Simulation summary

Q: What does r2SCAN molecular dynamics give for the recoil ejection of Ti(OH) from the surface of hydroxylated anatase TiO2(001), with 4.7 terminal OH per nm² (Ti(OH) launched outward along the surface normal with 16.73 eV, all its atoms at one velocity, 4 Ti-O surface bonds, Ti 2.25 Å below the highest atom, 1.28 nm² cell at 0 K, single run, the outgoing fragment being the kicked atoms with any ligands still hanging on, minus any that broke away)?
A: The rise of the departing fragment (at 89.22 fs) is 3.52 Å, the rise of the departing fragment (at 107.56 fs) is 4.01 Å and the rise of the departing fragment (at 124.94 fs) is 4.51 Å.